Q: What does r²SCAN give for Ca2PbIrO6 [P21/c]?
A: The formation energy is -1.9 eV per atom.

Q: What does r²SCAN give for TaO2I [#63]?
A: The volume is 20 Å³ per atom.

Q: What does GGA-PBE give for NaSmSe2 [#227]?
A: The density is 5.09 g/cm³ and the energy above competing phases is -110 meV/atom.

Task: estimate the r²SCAN result for U5RuN3 [#123].
Answer: net magnetic moment 1.1 μB per atom